Q: What does DFT (r2SCAN) give for Ta4Cr2Al3C3 in C2/c?
A: The computed band gap Eg is 0.00 eV.

Task: estimate the DFT (r2SCAN) result for antipovite (Cu5O2(PO4)2).
Answer: elastic constant C45 -8.9 GPa, elastic constant C46 5.7 GPa and elastic constant C56 0.7 GPa